When CrTaS<sub>4</sub> in P-6m2 is calculated with optB88-vdW, the V/N is 18 Å³ per atom.
We ran PBE+U on NaTl2MnO3 in P42/mnm and found that its net magnetization is 0.0 μB/atom.
We ran DFT-PBEsol on CuAu-I-type PtMn ([100]–[001] shear strain: +4.5%) and found that its density of states within about 0.4 eV of the Fermi energy is 0.527 states/eV per atom and its largest local spin magnetic moment μ<sub>spin</sub> is 3.544 μ_B. In experiments on unstrained PtMn (P4/mmm), the ordered moment is 4.3 μB (for Mn, atomically ordered).
When Cu<sub>2</sub>InGaO<sub>4</sub> in P-3m1 (under biaxial strain of +2.4% in the (10-10) plane) is calculated with PET-OMat-S (machine-learned potential), the lowest zone-center optical phonon frequency (negative if imaginary) is 47.19 cm⁻¹.
We ran PET-OMat-S (machine-learned potential) on ZnCdNi<sub>4</sub>O<sub>8</sub> in F-43m and found that its V/N is 11 Å³ per atom.
When Sr<sub>3</sub>NiFe<sub>2</sub>O<sub>6</sub> in P4/mmm is calculated with DFT-PBE, the net magnetization is 0.6 μB/atom.
We ran DFT-PBE on Ni<sub>2</sub>GeSi in Pmn2<sub>1</sub> (-1% uniaxial strain parallel to [100]) and found that its length of lattice vector a is 3.357 Å, its lattice constant b is 5.355 Å, its c is 5.762 Å, its volumetric mass density is 6.992 g/cm3, its mean nearest-neighbour distance is 2.323 Å and its minimum first-shell distance around Ge is 2.368 Å.
When Cu<sub>2</sub>ClBr in Amm2 is calculated with DFT-PBEsol, the enthalpy of formation is -0.2 eV atom⁻¹.
When B11 ZrAg (under biaxial strain of -0.5% in the (100) plane) is calculated with DFT-r2SCAN (remark: without LO-TO splitting), the highest-frequency Γ mode without LO–TO splitting is 213 cm⁻¹.
When HfTi<sub>4</sub>N<sub>5</sub> in Immm ([010]–[001] shear strain: +3.6%) is calculated with DFT-PBE, the mean nearest-neighbour distance is 2.133 Å, the minimum first-shell distance around N is 2.116 Å and the largest N–ligand distance in the first coordination shell is 2.209 Å.
We ran DFT-PBEsol on SrPbTi2O6 in I-42m (+4.5% biaxial strain in the (001) plane, other dimensions held) and found that its mean nearest-neighbour distance is 2.161 Å, its minimum first-shell distance around O is 1.960 Å and its largest O–ligand distance in the first coordination shell is 2.039 Å.
We ran DFT-PBE on Fe<sub>2</sub>CoSi in P4/mmm and found that its theoretical energy band gap is 0.0 eV.
We ran SevenNet-0+D3(BJ) (machine-learned potential) on MgNb<sub>2</sub>O<sub>6</sub> in P2/c and found that its arithmetic mean of the Voigt and Reuss shear moduli is 46.20 GPa, its Young's modulus E in the Hill approximation is 118.5 GPa, its energy relative to the ordered Pbcn structure is 77.92 meV/atom, its ν<sub>VRH</sub> is 0.282, its v<sub>L</sub> (polycrystal) is 5.619 km s⁻¹ and its S-wave velocity of the polycrystalline material is 3.095 km s⁻¹.
We ran DFT (LDA) on Mn<sub>2</sub>P<sub>2</sub>O<sub>7</sub> in P2<sub>1</sub>/c (remark: not the ground state) and found that its minimum first-shell distance around Mn is 2.068 Å and its largest Mn–ligand distance in the first coordination shell is 2.253 Å.
When MgHg<sub>2</sub>SnO<sub>5</sub> in P3m1 is calculated with revPBE+D3(BJ), the density of states within about 0.2 eV of the Fermi energy is 0.461 states/eV per atom.
When Sc2LaAlO6 in R3 (on the lattice of Sc2InAlO6) is calculated with DFT-r2SCAN, the theoretical smallest direct gap is 4.965 eV.
We ran PBE+U on Gd<sub>2</sub>Rh<sub>12</sub>Sb<sub>7</sub> in P-3 and found that its enthalpy of formation is -0.5 eV atom⁻¹.
We ran revTPSS on BaCaTi<sub>2</sub>O<sub>6</sub> in Amm2 and found that its theoretical smallest direct gap is 2.343 eV.
When CdHfMoO6 in P312 is calculated with LDA+U, the V/N is 12 Å³ per atom.
We ran DFT-r2SCAN on ThIrCd in P-62m and found that its V/N is 22 Å³ per atom.
When Hg5S4Se in Cm is calculated with PET-OMat-S (machine-learned potential), the V/N is 28 Å³ per atom.
We ran HSE06@PBE on AlPO<sub>4</sub> in P-42<sub>1</sub>m and found that its theoretical smallest direct gap is 5.795 eV.
When CdHgZnS3 in P3m1 is calculated with DFT-HSE06, the theoretical energy band gap is 1.5 eV.
We ran TASK on ferroelectric LiTaO<sub>3</sub> (remark: doubtful: the k-points may have missed a band edge, or a crossing of bands) and found that its harmonic average of the effective mass of holes over crystal directions is 2.121 m_0.